Calculations on gaseous Zn(NHMe)2 (name: bis(methylamido)zinc) with ωB97M-V//ωB97X-D3(BJ) yield an energy change on structural relaxation of the cation after vertical ionization of -0.27 eV.

Calculations on gaseous InPhCl2 (name: dichloro(phenyl)indium) with ωB97M-V//ωB97X-D3(BJ) yield an energy change on structural relaxation of the cation after vertical ionization of -0.26 eV and an energy change of the anion on relaxation from the neutral geometry of -1.35 eV.